Calculated properties

crystal, space group, functional, result
Hf₆CO, P3̄1c, r2SCAN meta-GGA, reflectivity at 450 nm 49 %; reflectivity at 550 nm 48 %; reflectivity at 633 nm 48 %; reflectivity at 650 nm 48 %
Ba₁₂In₃O₄, Im3̄, r2SCAN+rVV10, CIELAB lightness L* 68; CIELAB red-green coordinate a* -1; b* value 0.00; C* 1
La6Cu5Ga, Cmmm, r2SCAN meta-GGA, mean Bader charge on lanthanum atoms 1.20 e; mean Bader charge on copper atoms -1.19 e; mean Bader charge on gallium atoms -1.26 e
Hf2WAu, P4/mmm, r2SCAN meta-GGA, reflectivity at 450 nm 51 %; reflectivity at 550 nm 47 %; reflectivity at 633 nm 47 %; reflectivity at 650 nm 47 %
NaBiCdO₄, Imma, r2SCAN meta-GGA, mean Na Bader volume 9.6 Å³; mean Bi Bader volume 13.2 Å³; mean Cd Bader volume 15.4 Å³; mean O Bader volume 16.7 Å³
Ca2PdSn3, Cm, r2SCAN meta-GGA, Im ε_inter at ħω = 3 eV 14; Im ε_inter at ħω = 5 eV 5.5
LiTaO2, P63/mmc, r2SCAN meta-GGA, G 119 GPa; Young's modulus E 290 GPa; Poisson's ratio 0.22; mass per unit volume 9.63 g/cc; bulk modulus −V(∂P/∂V) 165 GPa; universal anisotropy factor AU 1.5
PdAuGa₂, C2/m, r2SCAN meta-GGA, bare Drude plasma energy 7.63 eV; smallest principal value of unscreened ħω_p 5.78 eV; position of the lowest plasmon resonance 12.23 eV; quasi-static Q_LSPR (−ε1/ε2) at 633 nm 0.96; percentage of solar radiation absorbed by an opaque slab 30 %; visible light transmittance of a 10 nm film 43 %